Calculated properties

V substituting for W in amorphous W36Si14N50 (averaged over sites) was studied in r2SCAN meta-GGA (remark: not checked against measurements; a learned potential made the glass; some hops don't start from their lowest state; some hops differ from the host atom's; sites were chosen for an easy hop of the host's atom), where its activation energy of the vacancy hop relative to that of W itself (difference in barriers minus vacancy binding) equals -0.43 eV.